DFT results

At the vdW-DF-cx level, the (110) surface of Co2PdNi2 in I4mm (7.1 Å film) (remark: doubtful: it includes the strain energy of another functional's geometry) shows a specific surface energy of 2.6 J m-2.

At the DFT (PBEsol) level, the (100) surface of TaWGe2Si2 in C2/m (12.3 Å film) (remark: doubtful: it includes the strain energy of another functional's geometry) shows a specific surface energy of 2.0 J m-2.

According to r2SCAN meta-GGA, the (112̄0) surface plane of Tl₂VCS in P6̄m2 (5.2 Å thick) (remark: doubtful: it includes the strain energy of another functional's geometry) has a specific surface energy of 0.6 J m-2.

At the DFT-LDA level, the (0001) surface of Zr2Ta3 in R-3m (14.6 Å film) (remark: doubtful: it includes the strain energy of another functional's geometry) shows a specific surface energy of 2.1 J m-2.

At the DFT (PBEsol) level, the (010) surface plane of PdNiGe₂ in P2₁/m (7.0 Å thick) shows a specific surface energy of 1.5 J m-2.

According to DFT (PBE), the (101̄0) surface plane of TiMoN₂ in P3̄m1 (7.3 Å thick) (remark: doubtful: it includes the strain energy of another functional's geometry) has a specific surface energy of 2.2 J m-2.

According to DFT-LDA, the (010) surface plane of PdNiSi₂ in Pmn2₁ (10.7 Å thick) has a specific surface energy of 2.0 J m-2.

According to DFT (PBE), the (11-20) surface of PbSiC2 in P63mc (5.1 Å film) has a specific surface energy of 0.8 J m-2.

According to r2SCAN meta-GGA, the (001) surface of HfTiO4 in P2/c (10.3 Å film) has a specific surface energy of 1.3 J m-2.

At the PET-OMAD-S (machine-learned potential) level, the (100) surface plane of aluminum orthophosphate in I4̄ (7.6 Å thick) shows a specific surface energy of 1.1 J m-2.

According to DFT (PBE), the (101) surface plane of ZnIn₂ in I4/mcm (6.5 Å thick) has a specific surface energy of 0.4 J m-2.

According to r2SCAN meta-GGA, the (010) surface of orthorhombic PtSi in Pnma (5.4 Å film) has a specific surface energy of 1.6 J m-2.